First-principles data

compound, system, functional, remark, quadrupole coupling C_Q of ¹⁷O [MHz]
amorphous GaZnO_x (Ga/Zn = 1/1), "O atom (bonded to 2 Ga and 1 Zn at 1.85 to 1.97 Å), quenched sample no. 6, free of defects", LAK on r2SCAN geometries, such values missed their lab check; a learned potential made the glass, 4.16